Calculated properties

A V(Ta)^{×} center in tetragonal TiTaSn4 (I4/mcm) (24-atom cell, from the pure elements) was studied in r²SCAN (remark: doubtful), where its ΔE_f equals 1.17 eV.
A neutral Cu-on-Ru antisite in RuCu2O5 (C2/m) (32-atom cell, from the pure elements) was studied in r²SCAN, where its ΔE_f equals 3.42 eV.
Within GAM, an O(i)^{×} center in rhombohedral Ca2BiTaO6 (R-3) (30-atom cell, from the pure elements) (remark: doubtful: it includes the strain energy of another functional's geometry) is found to have a ΔE_f of 0.67 eV.
A Hg(i)^{×} center in rhombohedral ordered Cd0.625Hg0.375S0.5Se0.5 (R3m) (48-atom cell, from the pure elements) was studied in GGA-PBEsol, where its ΔE_f equals 1.58 eV.